Computed values

- α-cristobalite SiO2(101) with 4.9 single silanols per nm², band of the Si-Cl stretch of Cl bonded to Si (one mode per cell) at the reacting site after the step O-H* + SiMe3Cl → O-SiMe2Cl* + CH4, 1.6 nm² cell: DFT (PBEsol) (remark: the product may have lower forms) bond length averaged over the stretching bonds 2.125 angstrom
- silicon (100)-(2×1) surface with one NH$_2$ group and one hydrogen atom per dimer and the groups lined up on one side of the row, band of the Hf-N stretch of N bonded to two C and Hf (mixed with the motion of the slab's own bonds; the lower in wavenumber of 2 such; one mode per cell) at the reacting site after the step N-H* + Hf(NEtMe)4 → N-Hf(NEtMe)3* + HNEtMe, 1.2 nm² supercell: rev-vdW-DF2 (remark: the product may have lower forms) bond length averaged over the stretching bonds 2.080 angstrom
- amorphous InGaZnO$_4$ with 6.9 OH/nm², band of the antisymmetric Si-C stretch of CH3 bonded to Si (mixed with the rock of CH3 bonded to Si; skeletal bend at Si bonded to two C and two O; one mode per cell) at the reacting site after the step O-H* + O-SiMe2(NMe2)* → (O)2SiMe2* + HNMe2 (earlier: SiMe2(NMe2)2 binds at O-H and loses NMe2 as HNMe2), 1.2 nm² supercell: DFT (PBEsol) (remark: one small patch, and a learned potential made the glass; the product may have lower forms) bond length averaged over the stretching bonds 1.872 angstrom
- β-Si3N4(0001) with 6.0 NH2 and 6.0 NH per nm², band of the free N-H stretch of hydrogen-bonded NH2 bonded to Si (the lower in wavenumber of 2 such; one mode per cell) at the reacting site before the step N-H* + N-Hf(NH2)3* → (N)2Hf(NH2)2* + NH3 (earlier: HfCl4 binds at N-H and loses Cl as HCl, then NH3 replaces the grafted group's Cl with NH2, releasing HCl (three times)), 1.5 nm² cell: rev-vdW-DF2 bond length averaged over the stretching bonds 1.024 angstrom